molecular O2 interstitial defect in low-density a-InGaZnO4 (5.24 g/cc), at a site beside a void where it rests at charge 0 as a triplet O2 molecule, with O bonded to no metal, and O bonded to no metal by HSE06 hybrid DFT (remark: a learned potential made the glass; not checked against measurements, and a related check on crystals missed; one site in one model; includes a lasting rearrangement of the glass) → transition level (0/2-) below Ec 0.16 eV, acceptor level (0/-) below Ec 0.30 eV, double acceptor level (-/2-) below Ec 0.02 eV